gaseous Bi(OtBu), name: (tert-butoxo)bismuth; binary-encounter-Bethe (BEB) theory on G0W0 levels//ωB97X-D3(BJ) (remark: not checked against measurements); total electron impact ionisation cross-section at 50 eV 18.1 Å²; total electron impact ionisation cross-section at 70 eV 18.7 Å²; total electron impact ionisation cross-section at 100 eV 17.9 Å²; total electron impact ionisation cross-section at 200 eV 13.9 Å²; total electron impact ionisation cross-section at 500 eV 8.03 Å²; total electron impact ionisation cross-section at 1000 eV 4.83 Å²
quartz (SiO2) (P3_221), Li–Mg defect pair (Li_i–Mg_Si), charge 0, spin 1/2, about C1 symmetry, nucleus: O with 2 Si at 1.59 to 1.63 Å, 2.53 Å from the atom with the most spin; HSE06; Np↑ − Np↓ in the atom's PAW sphere 0.040 electrons
rutile GeO2 (P42/mnm), As on Ge's site next to interstitial H, charge +1, spin 1/2, about C1 symmetry, nucleus: O with 2 Ge at 1.86 to 1.93 Å and 1 As at 1.91 Å, 1.91 Å from the atom with the most spin; r2SCAN on HSE06 geometries (remark: this charge is never the stable one; in a test radical the isotropic part was over 25% off the all-electron value); ¹⁷O A_iso -100 MHz; anisotropic part b of the ¹⁷O hyperfine interaction (A∥ = a_iso + 2b) -17.4 MHz
SiH3(NMe2) adsorbed on bare Si(111), with adatoms and rest atoms (2×2), coverage 0.65 per nm², intact; r2SCAN+rVV10 (remark: this method missed its lab check; at best metastable, as a reacted form is lower in r2SCAN+rVV10); adsorbate binding energy Eb (more negative = stronger binding) -1.25 eV